Simulation summary

clean (0001) facet of α-phase Al2O3, ordered monolayer of the alcohol C12H26O (R-OH → RO* + H*, R = dodecyl, H* on a surface anion), 5.11 molecules per nm², 1 per cell
functional: rev-vdW-DF2
remark: this kind of calculation missed its lab check
monolayer thickness d between the uppermost atoms of the uncoated substrate and of the molecules, neglecting H: 15.3 angstrom

zincblende gallium(III) phosphide, Na_Ga, charge -2, no free-carrier scattering
functional: r2SCAN + T-matrix and Boltzmann transport
remark: this method missed its lab check on dopants that give free carriers; the defect's scattering is probably a little low
concentration of defects at which the phonon thermal conductivity at 300 K falls by 10%: 1.1e+18 cm⁻³
concentration of defects at which the phonon thermal conductivity at 300 K falls by 50%: 2.6e+19 cm⁻³

aqueous oxidation of the Si-C bond of Si(OSiH3)3-CH3 (a cluster model of a low-k organosilicate) by peracetic acid, 3 further explicit waters, etchant at 1 mol/L, multistep oxidation
functional: LC-ωPBE-D3(BJ)/SMD//B3LYP-D4
remark: this method missed its lab check
effective activation Gibbs energy at 25 °C (maximum rise above the lowest preceding minimum, reactants included): 192.0 kJ mol⁻¹
log10 of the Eyring rate constant per bond (s⁻¹) at 25 °C and 1 M etchant: -20.8

unsupported (001) nanosheet comprising 3 cationic layers of orthorhombic Pca21-Hf0.5Zr0.5O2, polar axis c, Hf and Zr in alternate planes, with 1 × (F⁻ added on the positive face and O replaced by F on the negative face) per 26 Å² cell
functional: r2SCAN+rVV10
remark: not checked against measurements; the k-mesh can miss a band edge
bulk-based EA of the positively polarized surface: 2.25 eV
electron affinity χ of the negatively poled surface, referenced to the bulk conduction band minimum: 3.58 eV

crystalline InGaZnO4 (R3m) at a substitutional H doping level of 1.4×10²¹/cm³ (O-site fraction 2.78%), crystal with Ga and Zn in separate layers, periodic array of neutral dopants, site beside 1 Ga and 3 Zn, at the undoped r2SCAN lattice, site symmetry m, no spin-orbit coupling
functional: r2SCAN meta-GGA
remark: not checked against measurements
free-electron-to-donor ratio n/N_D: 1

amorphous Si3N4 (NH2: 4.3 nm⁻², NH: 4.3 nm⁻²), Br atom (bonded to Si of the surface; accepting an H bond from N) of reacted HfBr4 (split into Br3Hf (on N) and Br (on Si)), coverage 0.86 per nm²
functional: HSE06 ΔSCF on r2SCAN+rVV10 geometries
remark: not checked against measurements; one small patch, and a learned potential made the glass; the surface is metastable, as it has a lower form; other products may be lower
ΔBE(Br 3d5/2) vs. Br bonded to Hf in HfBr4(g): -2.81 eV

4H-carborundum (P63mc, hexagonal), B_C–O_i center, 4H polytype, charge 0, spin 1/2, on the hexagonal site of C, about Cs symmetry, nucleus: O with 1 B at 1.40 Å and 2 Si at 1.63 to 1.85 Å, part of the defect, 1.4 Å from the atom with the most spin
functional: r2SCAN on HSE06 geometries
remark: this charge is never the stable one; in a test radical the isotropic part was over 25% off the all-electron value
isotropic ¹⁷O HFCC: -72.2 MHz
¹⁷O axial hyperfine parameter b with A∥ = a + 2b: -14.5 MHz

Mo(110), with half a layer of O in threefold hollows (2×1), F atom (bonded to 3 Mo of the surface) of reacted SF6 (split into F3S (on O) and 3 × F (on Mo)), coverage 0.89 per nm²
functional: RPBE ΔSCF on r2SCAN+rVV10 geometries
remark: its lab check passed, but had no case like this; other products may be lower
binding energy E_b of the fluorine 1s level with respect to the Fermi energy after calibration to one experimental line: 684.47 eV